r²SCAN+U+rVV10 shifted to the HSE06 gap run on Tl3MoCl7 (space group Cm, monoclinic) finished: index of refraction along b at a wavelength of 589 nm = 1.69, 589 nm refractive index along an indicatrix axis inclined at 24° to a = 2.03, refractive index at 58° from [001] at a wavelength of 589 nm = 2.30
r²SCAN+rVV10 shifted to the HSE06 gap run on C3H6N8Na2O4 (space group P-1, triclinic) finished: 589 nm refractive index along an indicatrix axis inclined at 21° to a = 1.45, refractive index at 24° from [001] at a wavelength of 589 nm = 1.78, index of refraction at 29° to the b-axis for a wavelength of 589 nm = 1.84
r²SCAN+rVV10 shifted to the HSE06 gap run on LuGeTe3 (space group P-31m) finished: n⊥c (λ = 589 nm) = 3.93, refractive index nc at 589 nm = 3.27
r²SCAN shifted to the HSE06 gap run on La4Zr3O12 (space group P-1, triclinic) finished: refractive index at 37° from [001] at a wavelength of 589 nm = 2.03, 589 nm refractive index along an indicatrix axis inclined at 29° to a = 2.05, refractive index at 589 nm nearly normal to the ac plane = 2.07
r²SCAN+U shifted to the HSE06 gap run on MnF4 (space group I41md, tetragonal) finished: n⊥c (λ = 589 nm) = 1.80, refractive index nc at 589 nm = 1.77
r²SCAN shifted to the HSE06 gap run on CoPa2S6 (space group P21/c) finished: 589 nm refractive index along an indicatrix axis inclined at 7° to a = 3.92, index of refraction along b at a wavelength of 589 nm = 3.90, refractive index at 589 nm for light polarized nearly perpendicular to the ab plane = 4.08
r²SCAN+rVV10 shifted to the HSE06 gap run on Nb3BrCl7 (space group Cm) finished: index of refraction along b at a wavelength of 589 nm = 2.17, refractive index at 16° from [001] at a wavelength of 589 nm = 2.17, 589 nm refractive index along an indicatrix axis inclined at 26° to a = 2.29
r²SCAN shifted to the HSE06 gap run on FrKF4 (space group C2/c, monoclinic) finished: refractive index at 33° from [001] at a wavelength of 589 nm = 1.35, 589 nm refractive index along an indicatrix axis inclined at 11° to a = 1.49, index of refraction along b at a wavelength of 589 nm = 1.65
r²SCAN+U shifted to the HSE06 gap run on BiMgCo3O8 (space group R-3m, rhombohedral) finished: n⊥c (λ = 589 nm) = 3.00, refractive index nc at 589 nm = 3.21
r²SCAN+rVV10 shifted to the HSE06 gap run on HgCdTe2 (space group Cm, monoclinic) finished: 589 nm refractive index along an indicatrix axis inclined at 16° to a = 3.19, refractive index at 11° from [001] at a wavelength of 589 nm = 3.21, index of refraction along b at a wavelength of 589 nm = 3.24
r²SCAN+U+rVV10 shifted to the HSE06 gap run on Ti7Br16 (space group P21/c, monoclinic) finished: index of refraction along b at a wavelength of 589 nm = 1.75, refractive index at 11° from [001] at a wavelength of 589 nm = 1.77, 589 nm refractive index along an indicatrix axis inclined at 36° to a = 2.11
r²SCAN shifted to the HSE06 gap run on Th2SbON (space group I-4m2, tetragonal) finished: n⊥c (λ = 589 nm) = 3.05, refractive index nc at 589 nm = 3.82
r²SCAN shifted to the HSE06 gap run on Na2Bi(CO3)(PO4) (space group P21/m, monoclinic) finished: index of refraction along b at a wavelength of 589 nm = 1.70, 589 nm refractive index along an indicatrix axis inclined at 30° to a = 1.72, refractive index at 30° from [001] at a wavelength of 589 nm = 1.77
r²SCAN+rVV10 shifted to the HSE06 gap run on C4H2Cl2N4O2 (space group C2/c, monoclinic) finished: refractive index at 589 nm for light polarized nearly perpendicular to the ab plane = 1.65, index of refraction along b at a wavelength of 589 nm = 1.99, 589 nm refractive index along an indicatrix axis inclined at 7° to a = 2.12
r²SCAN+U+rVV10 shifted to the HSE06 gap run on NaFe2Cl6 (space group C2, monoclinic) finished: 589 nm refractive index along an indicatrix axis inclined at 4° to a = 1.82, index of refraction along b at a wavelength of 589 nm = 1.88, refractive index at 589 nm for light polarized nearly perpendicular to the ab plane = 1.90
r²SCAN+rVV10 shifted to the HSE06 gap run on C8H6Mn2O6S3 (space group P21/m, monoclinic) finished: refractive index at 33° from [001] at a wavelength of 589 nm = 1.90, index of refraction along b at a wavelength of 589 nm = 1.94, 589 nm refractive index along an indicatrix axis inclined at 57° to a = 1.95
r²SCAN+rVV10 shifted to the HSE06 gap run on CsScBr4 (space group C2/c, monoclinic) finished: refractive index at 49° from [001] at a wavelength of 589 nm = 1.84, index of refraction along b at a wavelength of 589 nm = 1.87, 589 nm refractive index along an indicatrix axis inclined at 20° to a = 1.89
r²SCAN shifted to the HSE06 gap run on Ga2GeO5 (space group Cmcm) finished: refractive index n along [100] at λ = 589 nm = 1.86, index of refraction along b at a wavelength of 589 nm = 1.87, refractive index nc at 589 nm = 1.88
r²SCAN+rVV10 shifted to the HSE06 gap run on Ge3Te2Se (space group Pmmn, orthorhombic) finished: refractive index n along [100] at λ = 589 nm = 4.05, index of refraction along b at a wavelength of 589 nm = 3.86, refractive index nc at 589 nm = 4.93
r²SCAN+U shifted to the HSE06 gap run on Cr(SO4)F (space group P-1, triclinic) finished: refractive index at 41° from [001] at a wavelength of 589 nm = 1.72, index of refraction at 17° to the b-axis for a wavelength of 589 nm = 1.75, 589 nm refractive index along an indicatrix axis inclined at 36° to a = 1.78
r²SCAN+U shifted to the HSE06 gap run on NaCeTi2O6 (space group Pmn21, orthorhombic) finished: refractive index n along [100] at λ = 589 nm = 2.56, index of refraction along b at a wavelength of 589 nm = 2.54, refractive index nc at 589 nm = 2.49
r²SCAN+U shifted to the HSE06 gap run on CrV2O5 (space group Cc, monoclinic) finished: refractive index nc at 589 nm = 3.01, index of refraction along b at a wavelength of 589 nm = 3.13, refractive index at 589 nm normal to the bc plane = 4.27
r²SCAN shifted to the HSE06 gap run on CuIn3P2S2 (space group P-4m2, tetragonal) finished: n⊥c (λ = 589 nm) = 3.12, refractive index nc at 589 nm = 3.11
r²SCAN+rVV10 shifted to the HSE06 gap run on Rb4H2S (space group I41/amd, tetragonal) finished: n⊥c (λ = 589 nm) = 1.77, refractive index nc at 589 nm = 1.72